With DFT (r2SCAN), we obtain for F on O's site in a stack of amorphous Al2O3 between Ru(0001) electrodes (4.3 Å from the electrode's outer plane at interface 1, in the amorphous Al2O3, at a site bonded to 3 Al, 10.5×10¹³ per cm²) (remark: one site in one model; another form of the defect shifts it differently; only its sign was checked against measurements) a ΔΦ_e, positive for increasing effective work function of -1.08 eV. Calculations on Hf_Al in an amorphous-Al2O3 stack between Mo(110) electrodes carrying 6.2×10¹⁴ additional O per cm² (distance 2.3 Å to the electrode's outermost atomic plane, interface 1, bonds to 5 O, 8.9×10¹³ cm⁻²) with LAK (remark: one site in one model; only its sign was checked against measurements) yield a ΔΦ_e, positive for increasing effective work function of -0.08 eV. With DFT-PBEsol, we obtain for a Ti vacancy in a stack of amorphous ZrO2 between TiN(001) electrodes with 5.2 more O per nm² (outermost electrode layer at interface 1, site coordinated by 5 N + 1 O, 8.6×10¹³ cm⁻²) (remark: one site in one model; includes another atom's leaving its site; includes a wider rearrangement of the stack; another form of the defect shifts it differently; only its sign was checked against measurements) a ΔΦ_e, positive for increasing effective work function of 0.02 eV. With LAK, we obtain for interstitial O in a stack of amorphous HfO2 and amorphous SiO2 between TiN(001) electrodes with 1.7 more O per nm² (4.2 Å from the electrode's outer plane at interface 1 (with the amorphous HfO2), in the amorphous HfO2, 8.6×10¹³ per cm²) (remark: one site in one model; the defect moves or rebonds away from this site; includes a wider rearrangement of the stack; another form of the defect shifts it differently; only its sign was checked against measurements) a ΔΦ_e, positive for increasing effective work function of 0.19 eV.